Calculated properties

Calculations on CrMn2Ru5 (space group Cm, monoclinic) with r²SCAN yield a bulk modulus of 207 GPa.

Calculations on PdIrVS4 (space group Imma, orthorhombic) with r²SCAN yield a net magnetic moment of 0.24 μB/atom.

Calculations on CaFeRuB2 (space group I-4m2) with r²SCAN yield a reflectance (450 nm) of 33 %, a reflectance (550 nm) of 37 %, a reflectance (633 nm) of 40 % and a reflectance (650 nm) of 41 %.

Calculations on TiMo4Al (space group C2/m, monoclinic) with r²SCAN yield a shear modulus of 77.7 GPa, a Young's modulus of 206 GPa, a Poisson ratio of 0.32, a density of 8.14 g/cm³, a hydrostatic bulk modulus of 195 GPa and a universal anisotropy index of 0.35.

Calculations on BiTiS2 (space group P3m1, trigonal) with r2SCAN+rVV10 yield a nearest neighbours (Ti–S) of 2.43 Å and a nearest neighbours (Bi–S) of 2.71 Å.

With r2SCAN+rVV10, we obtain for PdSiS3 (space group C2/m) an elastic constant (C46) of 2.0 GPa.

With r²SCAN, we obtain for Sc2Fe5CoB2 (space group P4/mbm, tetragonal) a formation energy of -0.20 eV/atom.

With HSE06, we obtain for ordered GaSb0.5P0.5 (space group I-42d, tetragonal) a calculated least direct gap of 1.61 eV, a calculated band gap with spin-orbit coupling of 1.48 eV and a calculated least direct gap with spin-orbit coupling of 1.50 eV.

Calculations on Tl6MnI8 (space group P-31m) with r2SCAN+U+rVV10 yield a field gradient Vzz (Tl) of 6.73 ×10²¹ V/m², a field gradient's asymmetry (Tl) of 0.09, a field gradient Vzz (Mn) of 0.60 ×10²¹ V/m², a field gradient's asymmetry (Mn) of 0.00, a quadrupole coupling size (Mn) of 4.75 MHz and a highest NQR line (Mn) of 1.43 MHz.

Calculations on C12H8Ag3N3O7 (space group P-1, triclinic) with r2SCAN+rVV10 yield an electron mass (at 10° from c) of 2.2 m_e, an electron mass (at 11° from the normal to the bc plane) of 4.8 m_e and an electron mass (at 11° from the normal to the ac plane) of 17 m_e.

Calculations on Cs2TiSe3 (space group Cmcm) with r2SCAN+rVV10 yield a distance to the next valence band of 0.00 eV.

With HSE06, we obtain for BiCmO2Cl2 (space group P4mm, tetragonal) a calculated band gap of 3.64 eV.